unmodified (-111) face of monoclinic-phase HfO$_{2}$, etch step *HfF + HF(g) → *HfF-F + H (on 1 O), where F is shared with Hf (HF splitting its H-F bond; once the site has reacted with 1 HF), cell area 1.31 nm²
functional: RPBE//r²SCAN+rVV10
remark: not checked against measurements; a higher saddle may lie on the way; the saddle covers only a later part of the step; the saddle covers only part of the step
energy barrier for the back reaction: 0.00 eV